- α-cristobalite SiO2(101) with 4.9 single silanols per nm², surface O atom (bonded to Si, and to Si of the adsorbate; 0.1 Å above the adsorbate-free surface's top heavy atom) beside the adsorbed product of the step O-H* + Si2H6 → O-SiH3* + SiH4, coverage 0.61 per nm²: PBEsol ΔSCF on r²SCAN+rVV10 geometries (remark: its lab check passed, but had no case like this; the product may have lower forms) O 1s XPS binding energy referred to the vacuum level of the surface before adsorption and calibrated to a single measured peak 537.97 eV, O 1s core-level shift with respect to the substrate line 0.03 eV